Computed values

1. amorphous InGaZnO₄ cooled from the melt at 3 K/ps, In atom (neighbours O at 2.05, 2.09, 2.12, 2.21, 2.40 and 2.42 Å; nearest metal Zn at 3.12 Å; 3.22 Å from the defect) at interstitial H (charge 0; as H on metal; nearest metals Zn at 1.8 Å, Ga at 2.2 Å, Zn at 2.4 Å, Zn at 2.6 Å and Ga at 2.7 Å): LAK on r²SCAN geometries (remark: a learned potential made the glass; this form is never the stable one in HSE06) s-like net spin within the atom's PAW radius -0.002 electrons, p contribution to the atom's net spin in its projector augmented-wave (PAW) sphere -0.002 electrons, spin-up minus spin-down d occupation in the atom's PAW sphere 0.000 electrons
2. amorphous oxide with a metal composition of In:Ga:Zn = 3:2:1, In atom (neighbours O at 2.11, 2.12, 2.12 and 2.18 Å; nearest metal In at 3.17 Å; 3.79 Å from the defect) at an O vacancy holding one H (charge 0; as H on metal; the missing O was bonded to 1 In, 1 Ga and 1 Zn; nearest metals Zn at 1.9 Å, Ga at 1.9 Å, In at 2.2 Å, Ga at 3.3 Å and Ga at 3.8 Å): HSE06 on r²SCAN geometries (remark: a learned potential made the glass; this form is never the stable one in HSE06) s-like net spin within the atom's PAW radius 0.067 electrons, p contribution to the atom's net spin in its projector augmented-wave (PAW) sphere 0.040 electrons, spin-up minus spin-down d occupation in the atom's PAW sphere 0.010 electrons
3. amorphous oxide with a metal composition of In:Ga:Zn = 3:1:2, In atom (neighbours O at 2.07, 2.11, 2.15, 2.19, 2.28 and 2.54 Å; nearest metal Ga at 3.12 Å; 5.23 Å from the defect) at an O vacancy (charge +1; the missing O was bonded to 3 In; nearest metals In at 2.1 Å, In at 2.3 Å, In at 3.0 Å, Zn at 3.4 Å and Zn at 3.4 Å): r2SCAN (remark: a learned potential made the glass; it may ionize in a larger cell; this form is never the stable one in HSE06) s-like net spin within the atom's PAW radius 0.003 electrons, p contribution to the atom's net spin in its projector augmented-wave (PAW) sphere 0.000 electrons, spin-up minus spin-down d occupation in the atom's PAW sphere 0.000 electrons
4. amorphous Ga-Zn mixed oxide with a molar Ga-to-Zn ratio of 2:1, O atom (neighbours Ga at 1.80 Å (which has 4 O), Zn at 1.90 Å (4 O), Ga at 1.98 Å (5 O); 2.53 Å from the defect) at an O vacancy (charge +1; the missing O was bonded to 3 Ga; nearest metals Ga at 1.5 Å, Ga at 2.0 Å, Ga at 2.9 Å, Zn at 3.4 Å and Ga at 3.5 Å): r2SCAN (remark: a learned potential made the glass; this form is never the stable one in HSE06) s-like net spin within the atom's PAW radius 0.003 electrons, p contribution to the atom's net spin in its projector augmented-wave (PAW) sphere 0.042 electrons
5. amorphous Ga2O3, Ga atom (neighbours O at 1.92, 1.92, 1.97 and 1.99 Å; nearest metal Ga at 2.95 Å; 1.7 Å from the defect) with the most spin in its sphere at an O vacancy (charge +1; the missing O was bonded to 3 Ga; nearest metals Ga at 1.7 Å, Ga at 1.9 Å, Ga at 2.0 Å, Ga at 3.1 Å and Ga at 3.4 Å): LAK on r²SCAN geometries (remark: a learned potential made the glass; this form is never the stable one in HSE06) s-like net spin within the atom's PAW radius 0.102 electrons, p contribution to the atom's net spin in its projector augmented-wave (PAW) sphere 0.075 electrons, spin-up minus spin-down d occupation in the atom's PAW sphere 0.010 electrons
6. amorphous In-Ga-Zn oxide (In:Ga:Zn = 1:2:1), Zn atom (neighbours O at 1.96, 1.96, 1.99 and 2.07 Å; nearest metal Ga at 3.00 Å; 4.67 Å from the defect) at an O vacancy (charge +1; the missing O was bonded to 1 In and 2 Ga; nearest metals Ga at 1.8 Å, Ga at 2.3 Å, In at 3.3 Å, In at 3.3 Å and Ga at 3.5 Å): r2SCAN (remark: a learned potential made the glass; this form is never the stable one in HSE06) s-like net spin within the atom's PAW radius 0.005 electrons, p contribution to the atom's net spin in its projector augmented-wave (PAW) sphere 0.003 electrons, spin-up minus spin-down d occupation in the atom's PAW sphere 0.001 electrons
7. amorphous In-Ga mixed oxide with a molar In-to-Ga ratio of 1:1, O atom (neighbours Ga at 1.88 Å (which has 4 O), In at 2.12 Å (6 O), In at 2.25 Å (6 O); 1.91 Å from the defect) at an O vacancy (charge +1; the missing O was bonded to 1 In and 2 Ga; nearest metals Ga at 1.7 Å, Ga at 2.0 Å, In at 2.3 Å, In at 3.5 Å and In at 3.5 Å): LAK on r²SCAN geometries (remark: a learned potential made the glass; this form is never the stable one in HSE06) s-like net spin within the atom's PAW radius 0.008 electrons, p contribution to the atom's net spin in its projector augmented-wave (PAW) sphere 0.082 electrons
8. amorphous In-Ga mixed oxide with a molar In-to-Ga ratio of 1:5, O atom (neighbours Ga at 1.82 Å (which has 3 O), Ga at 2.04 Å (5 O), In at 2.14 Å (5 O); 3.03 Å from the defect) at an O vacancy (charge +1; the missing O was bonded to 3 Ga; nearest metals Ga at 1.8 Å, Ga at 2.2 Å, Ga at 2.4 Å, Ga at 3.4 Å and Ga at 3.5 Å): r2SCAN (remark: a learned potential made the glass; this form is never the stable one in HSE06) s-like net spin within the atom's PAW radius 0.004 electrons, p contribution to the atom's net spin in its projector augmented-wave (PAW) sphere 0.060 electrons